First-principles data

r2SCAN with HSE06 band edges predicts that interstitial As in alpha-quartz GeO2 in P3121 (remark: a lower state may be missing; the host's gap may be too narrow; the carriers probably lie mostly on the host's atoms) has a (+1/-1) defect level above the top of the valence band of 4.20 eV and a (+1/-1) defect level below the bottom of the conduction band of 1.28 eV. hybrid DFT (HSE06) gives Cl at the P position (Cl(P)) in GaP (remark: a charge may not be stable) a (0/-2) defect level above the top of the valence band of 2.23 eV and a (0/-2) defect level below the bottom of the conduction band of 0.03 eV. r2SCAN with HSE06 band edges gives Cd at the Zr position (Cd(Zr)) in tetragonal ZrO2 (remark: the host's gap may be too narrow; the carriers probably lie mostly on the host's atoms) a (0/-2) defect level above the top of the valence band of 1.38 eV and a (0/-2) defect level below the bottom of the conduction band of 4.33 eV. DD-RSH-CAM predicts that the Fe interstitial (Fe(i)) in wurtzite CdS (remark: a lower state may be missing; less sure for a partly filled d or f shell; this method missed its lab check) has a (+2/+1) defect level above the top of the valence band of 2.73 eV and a (+2/+1) defect level below the bottom of the conduction band of 0.08 eV. r2SCAN with HSE06 band edges gives Hf at the C position (Hf(C)) in 4H-SiC in P63mc, no. 186 (2b site, CN = 4 (Si), d_avg = 1.88 Å) (remark: spin-orbit coupling matters here, and is left out; less sure for a partly filled d or f shell; the host's gap may be too narrow) a (+2/+1) defect level above the top of the valence band of 2.00 eV, a (+2/+1) defect level below the bottom of the conduction band of 1.14 eV, a (+1/0) defect level above the top of the valence band of 2.38 eV, a (+1/0) defect level below the bottom of the conduction band of 0.76 eV, a (0/-1) defect level above the top of the valence band of 3.01 eV and a (0/-1) defect level below the bottom of the conduction band of 0.13 eV. r2SCAN+rVV10 on r2SCAN geometries gives an isolated Ca atom dissolved in a-SiOC (9% C, no H) (ground-state site in each structural model, averaged over models) (remark: not checked against measurements; the glass is a bond-switching model; a charge between them is left out, as it didn't stay on the guest) a (+2/0) defect level above the top of the valence band of 2.84 eV. DD-RSH-CAM gives Al on Hf's site in HfZrO4 in P21 (an ordered alloy) (remark: this method missed its lab check) a (+1/-1) defect level above the top of the valence band of 2.08 eV and a (+1/-1) defect level below the bottom of the conduction band of 4.66 eV. r2SCAN+rVV10 with HSE06 band edges gives the B interstitial (B(i)) in 2H-MoSe2 (remark: a lower state may be missing; a charge may not be stable) a (+1/0) defect level above the top of the valence band of 0.54 eV, a (+1/0) defect level below the bottom of the conduction band of 0.85 eV, a (0/-1) defect level above the top of the valence band of 0.78 eV and a (0/-1) defect level below the bottom of the conduction band of 0.62 eV. hybrid DFT (HSE06) gives a Ti–H defect pair (Ti(Hf)–H(i)) in baddeleyite-type HfO2 (lowest-energy structure taken separately for each charge) (remark: the pair may not be bound; not checked against measurements) a (0/-2) defect level above the top of the valence band of 4.39 eV, a pressure coefficient of the (0/-2) transition level relative to the valence band maximum of 12 meV/GPa and a pressure coefficient of E_C − ε(0/-2) of -12 meV/GPa. DD-r2SCAN gives P at the O position (P(O)) in bixbyite In2O3 in Ia-3, no. 206 (M_tot = 1 μ_B at q = +2, M_tot = 0 μ_B at q = +1) (remark: it has rearranged away from the named sites; one charge is never the lowest (negative U)) a (+2/+1) defect level above the top of the valence band of 2.05 eV and a (+2/+1) defect level below the bottom of the conduction band of 1.47 eV. G0W0@r2SCAN + r2SCAN relaxation energies gives the Zn interstitial (Zn(i)) in BN in F-43m, no. 216 (remark: a lower state may be missing; the guest may have taken a host atom's site; the host's gap may be too narrow; not converged with the cell's size; not checked against measurements) a (+2/0) defect level above the top of the valence band of 3.43 eV. DD-RSH-CAM gives Ce at the Si position (Ce(Si)) in β-Si3N4 in P63/m, no. 176 (remark: less sure for a partly filled d or f shell; not checked against measurements) a (0/-1) defect level above the top of the valence band of 3.78 eV and a (0/-1) defect level below the bottom of the conduction band of 3.10 eV. rev-vdW-DF2 predicts that Fe on W's site in free-standing monolayer 2H-WS2 (remark: such values missed their lab check) has a (-1/-2) defect level above the top of the valence band of 2.38 eV, a (-1/-2) defect level below the bottom of the conduction band of -0.52 eV and a defect level ε(-1/-2) with respect to the vacuum level of -3.55 eV. hybrid DFT (HSE06) predicts that interstitial oxygen in amorphous InGaZnO4 (local structure when q = 0: peroxide unit, one O bound to Ga/Zn at 1.88/2.07 Å, the other to Zn/Zn at 2.00/2.22 Å) (remark: a learned potential made the glass; not checked against measurements, and a related check on crystals missed; one site in one model; includes a lasting rearrangement of the glass) has a (0/-2) defect level above the top of the valence band of 1.52 eV. r2SCAN with HSE06 band edges gives Cr at the In position (Cr(In)) in InAl7N8 in Cm, no. 8 (chemically ordered alloy) (remark: less sure for a partly filled d or f shell; the host's gap may be too narrow; this method missed its lab check) a (+2/+1) defect level above the top of the valence band of 0.59 eV, a (+2/+1) defect level below the bottom of the conduction band of 3.94 eV, a (+1/0) defect level above the top of the valence band of 2.90 eV, a (+1/0) defect level below the bottom of the conduction band of 1.63 eV, a (0/-1) defect level above the top of the valence band of 3.86 eV and a (0/-1) defect level below the bottom of the conduction band of 0.67 eV. r2SCAN with HSE06 band edges gives H on N's site in ScAl7N8 in Cm (an ordered alloy, on the 4b site with 3 Al + 1 Sc neighbours at a mean 1.91 Å) (remark: the host's gap may be too narrow) a (-1/-2) defect level above the top of the valence band of 4.90 eV and a (-1/-2) defect level below the bottom of the conduction band of 0.45 eV.